Computed values

transition-state theory on r²SCAN+rVV10 gives the etch step (*O)2SiF2 + HF(g) → (*O)SiF3 + *OH (HF breaking the Si-O back bond) on a-SiO2, surface OH number density = 4.1 per nm² (initial bond lengths at one Si site: Si–F 1.58 and 1.58 Å, Si–O 1.59 and 1.61 Å, cell area 1.45 nm²) (remark: this method missed its lab check on barriers; one patch of a glass that a learned potential made; one site of one small amorphous model; the surface is metastable, as it has a lower form) a log10 of the reaction rate per free site (s⁻¹) from the gas at 1 Torr and 25 °C of -4.3, a log10 of the reaction rate per free site (s⁻¹) from the gas at 1 Torr and 250 °C of -1.4, a log10 of the reaction rate per free site (s⁻¹) from the gas at 1 Torr and 600 °C of 0.2, a log10 k (k in s⁻¹) at 25 °C, starting from the adsorbed state of 0.1, a log10 k (k in s⁻¹) at 250 °C, starting from the adsorbed state of 5.4 and a log10 k (k in s⁻¹) at 600 °C, starting from the adsorbed state of 8.2.

transition-state theory on RPBE//r²SCAN+rVV10 predicts that the reaction AsH3(g) → AsH2* + H* (dissociative adsorption) at the two atoms of one dimer (bare Si and bare Si) on adsorbate-free 2×1-reconstructed Si(001) surface in a 4-dimer simulation cell (A = 1.18 nm² per surface cell) (remark: r2SCAN+rVV10 missed its lab check on barriers) has a log10 of the reaction rate per free site in s⁻¹ from the gas at 1 Torr and 400 °C of 1.2, a log10 of the reaction rate per free site in s⁻¹ from the gas at 1 Torr and 600 °C of 1.5, a log10 of the reaction rate per free site in s⁻¹ from the gas at 1 Torr and 800 °C of 1.8, a log10 of the reaction rate per free site in s⁻¹ from the gas at 1 Torr and 1000 °C of 2.0, a log10 k (s⁻¹) for barrier crossing from the adsorbed state, 400 °C of 9.1 and a log10 k (s⁻¹) for barrier crossing from the adsorbed state, 600 °C of 9.9.